Computed values

Task: estimate the DFT (PBEsol) result for intermetallic AlAg (C2/m) (-1% biaxial strain in the (100) plane).
Answer: density of states within about 0.2 eV of the Fermi level 0.359 states/eV per atom and mean Fermi velocity 9.373 10⁵ m/s

Q: What does DFT (PBEsol) give for intermetallic Cd3Zn5 (Pmm2)?
A: The density of states within about 0.2 eV of the Fermi level is 0.259 states/eV per atom.

Q: What does DFT (LDA) give for monoclinic BaBiO3 (C2/m) (+4.5% shear strain between [010] and [001]) (remark: doubtful)?
A: The density of states within about 0.2 eV of the Fermi level is 0.042 states/eV per atom.

Q: What does MS2 give for intermetallic Zr2Al (I4/mcm) (+1% biaxial strain in the (001) plane)?
A: The density of states within about 0.2 eV of the Fermi level is 1.109 states/eV per atom.

Q: What does DFT (PBE) give for an isolated sheet of indium sesquitelluride?
A: The density of states within about 0.2 eV of the Fermi level is 0.385 states/eV per atom and the mean in-plane Young's modulus of the sheet is 48.34 N/m.

Task: estimate the r2SCAN+SOC result for GeSiW (I4mm) (at 12 GPa).
Answer: density of states within about 0.2 eV of the Fermi level 0.085 states/eV per atom

Task: estimate the revPBE+D3(BJ) result for Ga (I-43d) (-1% biaxial strain in the (111) plane).
Answer: density of states within about 0.2 eV of the Fermi level 0.398 states/eV per atom

Q: What does WC give for cesium potassium iron arsenide (CsKFe4As4) (Cmmm) (-2.25% uniaxial strain along [100])?
A: The density of states within about 0.2 eV of the Fermi level is 0.806 states/eV per atom, the spin polarisation near the Fermi level is -61.87 % and the largest spin moment on one atom is 0.932 μB.

Q: What does DFT (PBEsol) give for titanium vanadium ruthenium oxide (TiV2RuO6) (R3) (+1% biaxial strain in the (0001) plane, other dimensions held)?
A: The density of states within about 0.2 eV of the Fermi level is 0.485 states/eV per atom, the spin polarisation near the Fermi level is 81.95 %, the largest spin moment on one atom is 1.675 μB, the energy relative to the unstrained cell is 2.613 meV/atom and the mean in-plane stress, positive in tension is 4.621 GPa.

Task: estimate the DFT (r2SCAN) result for HfWN2 (P-6m2) (+2.25% shear strain between [0001] and [11-20]).
Answer: density of states within about 0.2 eV of the Fermi level 0.117 states/eV per atom, energy relative to the unstrained cell 3.352 meV/atom and shear stress 4.349 GPa

Task: estimate the PBE+D3(BJ) result for NbSSe (P-3m1).
Answer: density of states within about 0.2 eV of the Fermi level 0.886 states/eV per atom, elastic constant C11 163.0 GPa, elastic constant C12 54.65 GPa, elastic constant C13 15.77 GPa, elastic constant C33 58.29 GPa and elastic constant C44 -8.25 GPa

Q: What does r2SCAN+SOC give for an isolated sheet of titanium tin selenide (TiSnSe4)?
A: The density of states within about 0.2 eV of the Fermi level is 0.176 states/eV per atom.

Task: estimate the WC result for simple cubic arsenic (remark: doubtful).
Answer: density of states within about 0.2 eV of the Fermi level 0.403 states/eV per atom

Task: estimate the DFT (PBEsol) result for elemental ruthenium (+2% biaxial strain in the (0001) plane).
Answer: density of states within about 0.2 eV of the Fermi level 0.816 states/eV per atom, mean Fermi velocity 6.359 10⁵ m/s, energy relative to the unstrained cell 21.60 meV/atom and mean in-plane stress, positive in tension 12.74 GPa

Task: estimate the rev-vdW-DF2 result for ReSTe (P-6m2).
Answer: density of states within about 0.2 eV of the Fermi level 0.884 states/eV per atom

Q: What does rev-vdW-DF2 give for C2GeSn2 (Imm2) (at 1 GPa) (remark: doubtful: the average over energy may be far from the value at the Fermi level itself, and can even change the other way)?
A: The density of states within about 0.2 eV of the Fermi level is 0.302 states/eV per atom.